Calculations on a-Si-Al-O-N (cation ratio Si:Al = 75:25, N/(N+O) = 0.51) with r2SCAN+rVV10 (remark: a learned potential made the glass) yield a mass density ρ$_{m}$ of 2.87 g/cc.

With a learned potential, we obtain for a-LaSiScO$_{x}$ (La:Si:Sc = 45:35:20) a dens. of 4.674 g/cc, a number density of 69.651 atoms/nm³ and an average cation coordination of 5.889.

With r2SCAN+rVV10, we obtain for a-As–Te–Se–S (27 at.% As, 29 at.% Te, 17 at.% Se and 27 at.% S) (remark: a learned potential made the glass) a dens. of 4.400 g/cc, an E-modulus of 16.451 GPa, an average number of nearest neighbors per atom of 2.313, a mean bond length of 2.462 Å and a ΔE$_{f}$ of 0.013 eV per atom.

Calculations on a-TiLaO$_{x}$ (Ti:La = 66:34) with r2SCAN+rVV10 (remark: a learned potential made the glass) yield a mass density ρ$_{m}$ of 4.90 g/cc.

With r2SCAN+rVV10, we obtain for amorphous lanthanum barium hafnium oxide (Ba/(La+Ba+Hf) = 0.18, Hf/(La+Ba+Hf) = 0.06) (remark: a learned potential made the glass) a mass density ρ$_{m}$ of 6.19 g/cc.

With r2SCAN+rVV10, we obtain for a-SiCaPO$_{x}$ (Si:Ca:P = 50:40:10) (remark: a learned potential made the glass) a mass density ρ$_{m}$ of 2.74 g/cc.

With r2SCAN+rVV10, we obtain for a-Ge–Sb–Te (9 at.% Ge, 29 at.% Sb and 62 at.% Te) (remark: a learned potential made the glass) a mass density ρ$_{m}$ of 5.72 g/cc.

Calculations on a-Ge–Te–Se (8 at.% Ge, 42 at.% Te and 50 at.% Se) with r2SCAN+rVV10 (remark: a learned potential made the glass) yield a mass density ρ$_{m}$ of 5.00 g/cc.

With r2SCAN+rVV10, we obtain for a-SiAlPO$_{x}$ (Si:Al:P = 54:31:15) (remark: a learned potential made the glass) a dens. of 2.342 g/cc, an E-modulus of 70.422 GPa, an average cation CN of 4.034, a mean bond length of 1.651 Å and a ΔE$_{f}$ of -2.923 eV per atom.

Calculations on a-AlSiO$_{x}$ (Al:Si = 57:43) with r2SCAN+rVV10 (remark: a learned potential made the glass) yield a dens. of 2.696 g/cc, an E-modulus of 101.945 GPa, an average cation CN of 4.210, a mean bond length of 1.723 Å and a ΔE$_{f}$ of -3.068 eV per atom.

Calculations on a-As–Sb–Se (24 at.% As, 7 at.% Sb and 69 at.% Se) with r2SCAN+rVV10 (remark: a learned potential made the glass) yield a mass density ρ$_{m}$ of 4.53 g/cc.

With a learned potential, we obtain for a-Al-Si-O-N (cation ratio Al:Si = 59:41, N/(N+O) = 0.24) a dens. of 2.802 g/cc, a number density of 83.343 atoms/nm³ and an average cation coordination of 4.192.

Calculations on a-Ga–As–Te (18 at.% Ga, 6 at.% As and 76 at.% Te) with r2SCAN+rVV10 (remark: a learned potential made the glass) yield a mass density ρ$_{m}$ of 5.49 g/cc.

Calculations on a-In–Ge–As–Se (9 at.% In, 8 at.% Ge, 18 at.% As and 65 at.% Se) with r2SCAN+rVV10 (remark: a learned potential made the glass) yield a dens. of 4.623 g/cc, an E-modulus of 18.731 GPa, an average number of nearest neighbors per atom of 2.730, a mean bond length of 2.494 Å and a ΔE$_{f}$ of -0.188 eV per atom.

With r2SCAN+rVV10, we obtain for amorphous B58Si42 oxynitride with 7% N (remark: a learned potential made the glass) a dens. of 2.073 g/cc, an E-modulus of 44.046 GPa, an average cation CN of 3.404, a mean bond length of 1.502 Å and a ΔE$_{f}$ of -2.581 eV per atom.

With r2SCAN+rVV10, we obtain for a-Si-Y-O-N (cation ratio Si:Y = 81:19, N/(N+O) = 0.77) (remark: a learned potential made the glass) a dens. of 3.504 g/cc, an E-modulus of 181.836 GPa, an average cation CN of 4.455, a mean bond length of 1.910 Å and a ΔE$_{f}$ of -1.633 eV per atom.